an interstitial N2 molecule in amorphous In-Zn oxide (In:Zn = 2:1) (mean over sites beside voids) was studied in HISS (remark: a learned potential made the glass; not checked against measurements; a lower hop is often missed; one hop doesn't show how mobile it is), where its lowest single-hop barrier (charge 0, N2 moves to another place) equals 1.23 eV.
Within HSE06, hydrogen interstitial defect in a-In-Hf-O, In/Hf = 5/1 (site-averaged value) (remark: a learned potential made the glass; not checked against measurements; only 7 of 18 sites gave a value; in r2SCAN it would probably ionise first at some sites; a larger cell would probably lower r2SCAN's barrier at some sites) is found to have a lowest single-hop barrier (charge -1, from H on metal to a hydroxyl) of 0.86 eV.
Within HSE06, a V_O filled by one H in amorphous In-Si-O, In:Si = 5:1 (site-averaged (4 sites), 4 In around each site) (remark: a learned potential made the glass; not checked against measurements; in r2SCAN it would probably ionise first at some sites) is found to have a lowest single-hop barrier (charge +1, from H on metal to a hydroxyl) of 0.75 eV.